Computed values

Q: What does r2SCAN+U give for CuMnCr2O6 (P1)?
A: The volume is 10 Å³ per atom.

Task: estimate the DFT-r2SCAN result for Li3Y2ScSe6 (C2/m).
Answer: volume 22 Å³ per atom